Task: estimate the HSE06 result for defect complex of an oxygen vacancy and an added chlorine atom near the a-SiO2/a-InGaZnO4 heterointerface (model 2) (at a depth of 0.5 Å in amorphous InGaZnO4 from interface 2) (remark: one site in one model; the defect moves or rebonds away from this site; a lower structure may be missing; includes a wider rearrangement of the stack; not checked against measurements).
Answer: reaction energy of passivation with Cl2 as the atomic reservoir, E_F at midgap of amorphous InGaZnO4 (negative if exothermic) -0.51 eV and energy of reaction for passivation from HCl with 1/2 H2 given off, Fermi energy at midgap of amorphous InGaZnO4 (negative = exothermic) 0.47 eV

Task: estimate the r2SCAN result for a Si dangling bond (backed by three Si, a model of the Pb1 centre) with added Cl near the interface of SiO2 on Si(001) (0.7 Å into the Si from interface 2) (remark: one site in one model; the site was built around H, so may be tight; a lower structure may be missing; not checked against measurements).
Answer: passivation energy E_pass vs. molecular Cl2 (E_F = E_v + E_g/2 of Si, exothermic if negative) -2.46 eV and reaction energy ΔE of defect + HCl → passivated defect + 1/2 H2 (Fermi level at Si midgap, negative when exothermic) -1.49 eV